| compound | space group | case | functional | result |
|---|---|---|---|---|
| monoclinic ZrSSe | P2/m | two-dimensional (2D) nanosheet, 2 layers | r2SCAN+rVV10 | m$_e$* 0.42 m0 |
| monoclinic Pb$_5$S$_2$SeTe$_2$ | C2/m | - | HSE06 | calculated smallest direct gap 0.953 eV |